DFT results

Crystal & Case & Theory & Remark & ΔE vs. O(ads) [eV] \\
\hline
interstitial oxygen just below the aluminum-terminated (100) surface of RuAl & adsorbate density 9.8 O nm⁻² (7/cell), lowest-energy position of the weakest-bound atom for depths from 2.15 to 4.3 Å, remaining adsorbates on the surface & BEEF-vdW on rescaled rev-vdW-DF2 geometries & the same calculation in rev-vdW-DF2 missed its lab check on pure metals; the layer reconstructs the surface, and other reconstructions may be lower & 2.74 \\